When gaseous Si(SiCl3)Cl (name: chloro(trichlorosilyl)silicon) is calculated with CCSD(T)//ωB97X-D3(BJ) (remark: not checked against measurements), the vertical EA is 1.93 eV, the adiabatic electron affinity (AEA) is 2.32 eV and the vertical detachment energy of the anion is 2.62 eV.